Hf2SnC [R3m] | RPA@r2SCAN | formation energy per atom: -0.80 eV/atom
rhombohedral Sn3MgSe2Te2 [R3m] | PET-OMat-S (machine-learned potential) | K_0: 32 GPa
orthorhombic Zr3NiO [Cmcm], (010)-plane biaxial strain: +0.75% | GGA-PBEsol | lowest ω_opt(Γ) (< 0 if imaginary): 89.45 1/cm
Si6GeCSn4 [C2] | GGA-PBEsol | density of states within about 0.4 eV of the Fermi energy: 0.160 states/eV per atom | Γ-point frequency of the computational cell's topmost phonon branch: 582.2 1/cm | mixing energy relative to Si3GeSn2 and Si3CSn2 in the Imm2 structure: -26.91 meV/atom
TaNb3Pd8 [C2/m] | GGA-PBEsol | polycrystalline longitudinal sound velocity: 5.372 km s⁻¹ | speed of sound (shear waves, polycrystal): 2.736 km s⁻¹ | Debye temperature Θ_D from the average sound velocity: 368.0 K
Bi4P2Se3 [P-3m1] | PET-MAD-S 1.6+D3(BJ) (machine-learned potential) | formation energy per atom: -0.19 eV/atom
rhombohedral Be2Zn3SSe4 [R3m] | OFR2 | formation energy per atom: -0.80 eV/atom
tetragonal LiBiTi2O6 [P4mm] | vdW-DF3-opt1 (remark: without LO-TO splitting) | highest phonon wavenumber at q = 0 (without LO–TO splitting): 796 1/cm
monoclinic TaNbSi3As [Cm] | HSE | atomic volume: 16.6 A^3/atom
monoclinic Be2Si2AsP3 [C2] | r²SCAN | orientationally averaged effective hole mass (harmonic average): 0.282 m₀ | Γ-point frequency of the computational cell's topmost phonon branch: 588.0 1/cm | mixing energy relative to BeSiP2 and BeSiAs2 in the I-42d structure: 4.272 meV/atom
cubic RaTiO3 [Pm-3m], using the RaHfO3 cell parameters | r²SCAN (remark: without LO-TO splitting) | highest phonon wavenumber at q = 0 (without LO–TO splitting): 412 1/cm
rhombohedral MgAl2SnO6 [R3] | MACE-MPA-0 (machine-learned potential) | lowest ω_opt(Γ) (< 0 if imaginary): 204.9 1/cm